DFT results

compound  space group  functional  result  measured
BiIrWO6  P312  r²SCAN  crystal density 9.56 g/cc; cohesive energy E_c 5.36 eV/atom  -
MnCl2  P-3m1, No. 164  r2SCAN+rVV10  crystal density 3.10 g/cc; ΔE vs. competing phases -411 meV atom⁻¹; cohesive energy E_c 3.70 eV/atom  MnCl2 (C19, R-3m): density 2.977 g/cm³; MnCl2 (R-3m): cohesive energy 3.5 eV per atom (heats of formation)
sulvanite-type Cu3TaS4  P-43m, No. 215  r2SCAN+rVV10  crystal density 5.13 g/cc; ΔE vs. competing phases -39 meV atom⁻¹; cohesive energy E_c 4.83 eV/atom  -
CaMgSn2O6  R3, No. 146  r2SCAN+rVV10  crystal density 5.55 g/cc; ΔE vs. competing phases 47 meV atom⁻¹; cohesive energy E_c 5.24 eV/atom  -
LiSiBO4  R3, No. 146  r²SCAN  crystal density 2.82 g/cc; ΔE vs. competing phases 28 meV atom⁻¹; cohesive energy E_c 6.14 eV/atom  -
RbGaO  I-4m2, No. 119  r²SCAN  crystal density 3.85 g/cc; ΔE vs. competing phases 267 meV atom⁻¹; cohesive energy E_c 3.28 eV/atom  -
CaDy2ThS6  P21/m  r²SCAN  crystal density 5.80 g/cc; ΔE vs. competing phases 42 meV atom⁻¹  -
Ba2ScO2(BO3)  Pnma  r²SCAN  crystal density 5.41 g/cc; ΔE vs. competing phases 40 meV atom⁻¹; cohesive energy E_c 6.38 eV/atom  -
ilmenite-type MgSnO3  R-3, No. 148  r²SCAN  crystal density 5.62 g/cc; ΔE vs. competing phases 9 meV atom⁻¹; cohesive energy E_c 5.01 eV/atom  -
DyNiB12  F-43m, No. 216  r²SCAN  crystal density 5.25 g/cc; ΔE vs. competing phases 171 meV atom⁻¹; electronic DOS g(E_F) 0.14 per eV per atom  -
YAc3  Pm-3m, No. 221  GGA-PBE  crystal density 7.67 g/cc; cohesive energy E_c 3.78 eV/atom; electronic DOS g(E_F) 1.39 per eV per atom  -
Hf2WB6  R-3m  r²SCAN  crystal density 11.85 g/cc; ΔE vs. competing phases 101 meV atom⁻¹; cohesive energy E_c 7.17 eV/atom; electronic DOS g(E_F) 0.25 per eV per atom  -